{"compound": "monoclinic Cd5Hg2Te7", "space_group": "Cm, #8", "method": "HISS", "calculated maximum gap around the Fermi energy [eV]": 1.107, "calculated energy of the lowest unoccupied state relative to the highest occupied state [eV]": 1.107}
{"compound": "orthorhombic Sr3SSe2", "space_group": "Immm, #71", "method": "PBEsol", "ε(0)": 11.7}
{"compound": "zircon-type scandium vanadate", "system": "zinc incorporated on the vanadium sublattice, 1 in 6", "method": "r2SCAN", "cell parameter a [Å]": 6.775, "c [Å]": 6.222, "average bond length at the dopant site (4 nearest neighbors) [Å]": 1.850, "relative change in mean atomic volume [%]": 1.549}
{"compound": "rhombohedral In2Ga3AlN6", "space_group": "R3, #146", "system": "phosphorus incorporated on the nitrogen sublattice (site 4 of 4), 1 in 12", "method": "MACE-MPA-0 (machine-learned potential)", "ΔE_sub [eV]": 1.33}
{"compound": "triclinic Ru2TaNbC3", "space_group": "P-1, #2", "method": "PET-OMat-S (machine-learned potential)", "average volume per atom [Å^3/atom]": 12.1}
{"compound": "trigonal K2RuF6", "space_group": "P-3m1, #164", "method": "r2SCAN", "largest local spin magnetic moment μ_spin [Bohr magnetons]": 1.319}
{"compound": "triclinic Cs2CuNiAs2", "space_group": "P1, #1", "method": "PBEsol", "CsCuAs–CsNiAs mixing energy (C2/m endmembers as reference) [meV/atom]": 5.901}
{"compound": "monoclinic Ta2WMo2S10", "space_group": "Cm, #8", "method": "r2SCAN", "remark": "doubtful: it includes the strain energy of another functional's geometry", "heat of formation [eV/atom]": -1.06}
{"compound": "TiAgF6", "space_group": "P-1", "system": "neutral O interstitial, 32-atom cell", "method": "PBEsol", "remark": "doubtful: the moment doesn't fit the electron count, so bands are partly filled on this k-mesh", "net spin magnetization integrated over the cell [Bohr magnetons]": 3.885, "largest local spin magnetic moment μ_spin [Bohr magnetons]": 0.580}
{"compound": "orthorhombic BaPtZn3(010)", "space_group": "Cmc21, #36", "system": "18.0 Å film", "method": "r2SCAN", "average nearest-neighbor distance [Å]": 2.679, "min. internuclear distance [Å]": 2.480}
{"compound": "tetragonal SrMg2Ag4(100)", "space_group": "I4/mmm, #139", "system": "10.7 Å film", "method": "HISS", "remark": "doubtful: it includes the strain energy of another functional's geometry", "surface energy per unit area [J m⁻²]": 0.90}
{"compound": "monoclinic WRuCu2Al6", "space_group": "C2, #5", "method": "r2SCAN", "mean density of states in a window of roughly ±0.4 eV centred on EF [states/eV per atom]": 0.441}